cesium silver scandium chloride (Cs2AgScCl6) (space group #225) by r²SCAN+rVV10 → magnetization M 0.00 Bohr magnetons per atom
K2PtCl4 (potassium tetrachloroplatinate) (space group #123) by r²SCAN+rVV10 → magnetization M 0.00 Bohr magnetons per atom
TiFe6Co3 (space group Pmmm) by DFT (PBE) → magnetization M 1.87 Bohr magnetons per atom
cesium copper indium chloride (Cs2CuInCl6) (space group #44) by r²SCAN+rVV10 → magnetization M 0.00 Bohr magnetons per atom
Ca2CuO2F2 (space group #139) by DFT (r2SCAN) → magnetization M 0.00 Bohr magnetons per atom
cesium mercury chloride (CsHgCl3) (space group #123) by hybrid DFT (HSE06) → magnetization M 0.00 Bohr magnetons per atom
sodium barium copper oxide (NaBa2CuO4) (space group #139) by DFT (r2SCAN) → magnetization M 0.00 Bohr magnetons per atom
CoFeO(AsO4) (space group #15) by PBE+U → magnetization M 0.00 Bohr magnetons per atom
manganese mercury sulfide (Mn3Hg13S4) (space group #12) by r²SCAN+rVV10 → magnetization M 0.00 Bohr magnetons per atom
Cu3UO6 (space group R-3) by r²SCAN+U → magnetization M 0.00 Bohr magnetons per atom
Hg3IBr5 (space group #36) by r²SCAN+rVV10 → magnetization M 0.00 Bohr magnetons per atom
intermetallic ZrIrBe (space group #62) by DFT (r2SCAN) → magnetization M 0.00 Bohr magnetons per atom
Ba3In2O4S2 (space group Amm2) by r²SCAN+rVV10 → magnetization M 0.00 Bohr magnetons per atom
Li11Sr2Ga6 (space group R-3m) by DFT (r2SCAN) → magnetization M 0.09 Bohr magnetons per atom
intermetallic BaSn5 (space group #191) by DFT (LDA) → magnetization M 0.00 Bohr magnetons per atom
calcium hafnium oxide (CaHf2O5) (space group #44) by r²SCANh → magnetization M 0.00 Bohr magnetons per atom